harmonic transition-state theory on optB88-vdW//rev-vdW-DF2 gives the reaction Ru(PhEt)(chd)* → Ru(cyclo[C(CHCH3)CHCHCHCHCH])(chd)* + H* on Ru(0001) precovered with 10.1 H per nm² (1.59 nm² cell, PhEt: ethylbenzene, chd: 1,3-cyclohexadiene) (remark: the same calculation in rev-vdW-DF2 missed its lab check on clean surfaces' barriers; the search may have missed a lower arrangement of the layer; any barrier to entering the layer is left out; may be too fast, as any rise to the separated fragments isn't counted) a log10 of the unblocked reaction probability per gas-surface encounter at 300 °C (no blocking by the layer) of 0.0.
harmonic transition-state theory on RPBE//rev-vdW-DF2 predicts that the reaction NH3* → NH2* + H* on Mo(110) precovered with 1.8 CH2CHCH2 per nm² (1.12 nm² cell) (remark: any barrier to entering the layer is left out) has a log10 of the unblocked reaction probability per gas-surface encounter at 300 °C (no blocking by the layer) of -5.0.